wurtzite AlN, substitutional As on the Al site, charge -1, spin 1/2, about Cs symmetry, nucleus: Al with 4 N at 1.82 to 1.91 Å, 3.43 Å from the atom with the most spin by HSE (remark: this charge is never the stable one) -> aluminum-27 nuclear quadrupole coupling eQV_zz/h -4.54 MHz, EFG asymmetry (V_xx − V_yy)/V_zz 0.28, net unpaired spin inside the atomic Voronoi polyhedron 0.007 electrons, l = 0 projected spin population in the atom's PAW sphere -0.001 electrons, p-projected spin magnetization within the atom's PAW sphere 0.001 electrons, d-projected spin magnetization within the atom's PAW sphere 0.002 electrons
α-Al2O3 [R-3c], complex of a native O interstitial and substitutional C on the Al site, charge 0, spin 1/2, about C1 symmetry, nucleus: Al with 6 O at 1.82 to 2.05 Å, 1.82 Å from the atom with the most spin by PBEsol on HSE06 geometries (remark: this charge is never the stable one) -> aluminum-27 nuclear quadrupole coupling eQV_zz/h -3.79 MHz, net unpaired spin inside the atomic Voronoi polyhedron -0.002 electrons
diamond cubic Si [Fd-3m], complex of the Ni interstitial and substitutional Al, charge 0, spin 1/2, about Cs symmetry, nucleus: Al with 1 Ni at 2.36 Å and 4 Si at 2.39 to 2.56 Å, part of the defect, 2.36 Å from the atom with the most spin by r2SCAN on HSE06 geometries -> aluminum-27 nuclear quadrupole coupling eQV_zz/h 12.8 MHz, net unpaired spin inside the atomic Voronoi polyhedron 0.103 electrons